Computed values

When a defect pair of oxygen-site carbon and interstitial hydrogen in corundum (Al2O3) (charge +1) is calculated with r2SCAN (remark: such values missed their lab check, which had only other elements), the initial-state Al 2p binding-energy shift from the perfect crystal (one atom 1.9 Å from the defect's centre, the lower in value of 2 sorts there) is -0.02 eV, the initial-state Al 2p binding-energy shift from the perfect crystal (one atom 1.9 Å from the defect's centre, the higher in value of 2 sorts there) is 0.32 eV, the initial-state Al 2p binding-energy shift from the perfect crystal (one atom 2.4 Å from the defect's centre) is 0.28 eV, the initial-state Al 2p binding-energy shift from the perfect crystal (one atom 2.7 Å from the defect's centre) is 0.37 eV, the initial-state Al 2p binding-energy shift from the perfect crystal (one atom 2.8 Å from the defect's centre) is 0.61 eV and the initial-state Al 2p binding-energy shift from the perfect crystal (one atom 2.9 Å from the defect's centre) is 0.31 eV. When a defect pair of aluminum-site magnesium and interstitial hydrogen in 2H-AlN (charge 0) is calculated with r2SCAN (remark: such values missed their lab check, which had only other elements), the initial-state Al 2p binding-energy shift from the perfect crystal (mean over 3 atoms 2.1 Å from the defect's centre) is 0.39 eV and the initial-state Al 2p binding-energy shift from the perfect crystal (mean over 3 atoms 3.9 Å from the defect's centre) is 0.16 eV.